{"compound": "bulk monoclinic (P21/c) Hf0.5Zr0.5O2", "system": "ordered alloy, clamped to the polar phase's lattice in its (001) plane, twofold axis a along the polar phase's long axis", "method": "r2SCAN+rVV10", "remark": "not checked against measurements", "energy relative to the polar phase at that lattice [meV per formula unit]": -34}